Calculated properties

When orthorhombic potassium niobium oxide is calculated with DD-r2SCANH, the computed Eg^dir is 5.043 eV.

We ran GGA-PBEsol on K2LiF3 (C2/c) and found that its atomic volume is 15.7 Å^3/atom.

We ran GAM on CsNO2 (cesium nitrite) (Imm2) and found that its formation energy per atom is -0.88 eV atom⁻¹. In experiments on CsNO2 (Pm-3m), the formation enthalpy is -369.45 kJ/mol (298.15 K).

We ran r²SCAN on Sr2MgCrO6 (I4/m) and found that its formation energy per atom is -2.61 eV atom⁻¹.